{"formula": "Y₂SiCl₂", "sg": "P3̄m1, trigonal", "xc": "Boltzmann transport with scattering in proportion to the density of states (r2SCAN's bands fitted to HSE06's, with spin-orbit coupling)", "thermoelectric power of the undoped compound at 600 K, with relaxation time inversely proportional to the density of states [μV/K]": -262, "n-type Seebeck coefficient S (n = 10²⁰ cm⁻³, T = 600 K, scattering rate ∝ DOS) [μV/K]": -148, "thermoelectric power for 10²⁰ holes/cm³ at 600 K in the DOS scattering model [μV/K]": 208}
{"formula": "InGeTe", "sg": "R-3m", "case": "temperature: 600", "xc": "scattering in proportion to the density of states in r2SCAN with spin-orbit coupling", "thermoelectric power of the undoped compound at 600 K, with relaxation time inversely proportional to the density of states [μV/K]": -90}
{"formula": "PdO2", "sg": "Pnnm", "case": "temperature: 600", "xc": "scattering in proportion to the density of states in r2SCAN with spin-orbit coupling", "thermoelectric power of the undoped compound at 600 K, with relaxation time inversely proportional to the density of states [μV/K]": -25}
{"formula": "dimercury oxide", "sg": "P1̄, triclinic", "case": "temperature: 600", "xc": "scattering in proportion to the density of states in r2SCAN with spin-orbit coupling", "thermoelectric power of the undoped compound at 600 K, with relaxation time inversely proportional to the density of states [μV/K]": -433}
{"formula": "Hg₅O₂", "sg": "P1̄, triclinic", "case": "temperature: 600", "xc": "scattering in proportion to the density of states in r2SCAN", "thermoelectric power of the undoped compound at 600 K, with relaxation time inversely proportional to the density of states [μV/K]": -111}
{"formula": "BaPdTe", "sg": "P-6m2", "xc": "scattering in proportion to the density of states in r2SCAN with spin-orbit coupling", "thermoelectric power of the undoped compound at 600 K, with relaxation time inversely proportional to the density of states [μV/K]": -8, "n-type Seebeck coefficient S (n = 10²⁰ cm⁻³, T = 600 K, scattering rate ∝ DOS) [μV/K]": -3, "thermoelectric power for 10²⁰ holes/cm³ at 600 K in the DOS scattering model [μV/K]": 33}